With r2SCAN, we obtain for Ti2AsSe2(0001) surface in R-3m a specific surface energy of 0.05 J m-2. Calculations on CsAg7Bi8F32(111) surface in I4/mmm with PBEsol yield a specific surface energy of 0.23 J m-2. Calculations on Pb3In2Te3I2(021) surface in Cmcm with r2SCAN yield a specific surface energy of 0.11 J m-2. Calculations on Na3InGa2O6(131) surface in C2/m with r2SCAN+rVV10 yield a specific surface energy of 0.89 J m-2. With r2SCAN, we obtain for ScCuGe(20-21) surface in P-62m a specific surface energy of 1.52 J m-2. With r2SCAN+rVV10, we obtain for Cs2MgCd2Te4(123) surface in Ibam a specific surface energy of 0.33 J m-2. With r2SCAN, we obtain for the (101) surface of Cu2BeSiS4 in I-42m a specific surface energy of 0.59 J m-2. With r2SCAN+U, we obtain for GeMoO4(120) surface in P2/c a specific surface energy of 1.37 J m-2. Calculations on CdZr4N3(10-12) surface in P63/mmc with r2SCAN yield a specific surface energy of 1.78 J m-2. With r2SCAN, we obtain for Mn2GaB2(061) surface in Cmmm a specific surface energy of 1.46 J m-2. With r2SCAN+rVV10, we obtain for the (10-11) surface of RhB in P63/mmc a specific surface energy of 2.39 J m-2. With r2SCAN, we obtain for Y3Ni2(10-1) surface in C2/m a specific surface energy of 0.97 J m-2. Calculations on Dy3(SeO3)4F(20-21) surface in P63mc with r2SCAN (remark: may be polar) yield a specific surface energy of 0.70 J m-2. With r2SCAN, we obtain for Ni3AuN(111) surface in Pm-3m a specific surface energy of 1.79 J m-2. With r2SCAN+rVV10, we obtain for Cs2LaNdSe4(20-1) surface in P2/m a specific surface energy of 0.55 J m-2. Calculations on FeVO4-II(112) surface with r2SCAN+U yield a specific surface energy of 0.68 J m-2. With r2SCAN, we obtain for LaTiN2(001) surface in Pmmn a specific surface energy of 1.20 J m-2. Calculations on W2Tc3(100) surface in P42/mnm with r2SCAN yield a specific surface energy of 3.10 J m-2. With PBEsol, we obtain for Ag2Cd2AlV3O12(120) surface in Cc a specific surface energy of 0.60 J m-2. With r2SCAN, we obtain for Sr4Be4Ge19(310) surface in I-43m (remark: may be polar) a specific surface energy of 1.01 J m-2. With r2SCAN, we obtain for SrHfO3(001) surface in Pnma a specific surface energy of 1.43 J m-2. Calculations on Cu6Ga2Al(11-20) surface in P-62m with PBEsol yield a specific surface energy of 1.31 J m-2. Calculations on the (110) surface of zinc-blende BP in F-43m with r2SCAN yield a specific surface energy of 2.10 J m-2. With r2SCAN, we obtain for Sc2Co3Ga(0001) surface in P63/mmc a specific surface energy of 1.84 J m-2.